r2SCAN-D4//ωB97X-D3(BJ) run on Mo(O)HCl + O⁻ channel of DEA to gaseous MoO2HCl (remark: not checked against measurements) finished: 0 K thermochemical limit for the reaction = 5.07 eV
r2SCAN-D4//ωB97X-D3(BJ) run on the gas-phase dissociative ionization e⁻ + WOI → WI + O⁺ + 2 e⁻ (remark: not checked against measurements) finished: 0 K thermochemical limit for the reaction = 21.28 eV
r2SCAN-D4//ωB97X-D3(BJ) run on the gas-phase dissociative electron attachment e⁻ + Mo(NtBu)2Me → Mo(NtBu)Me⁻ + NtBu (remark: not checked against measurements) finished: 0 K thermochemical limit for the reaction = 4.14 eV
PBE0-D3(BJ)//ωB97X-D3(BJ) run on the gas-phase dissociative ionization e⁻ + Nb(NtBu)H2 → NbH2 + NtBu⁺ (rearranged) + 2 e⁻ (remark: not checked against measurements) finished: 0 K thermochemical limit for the reaction = 11.41 eV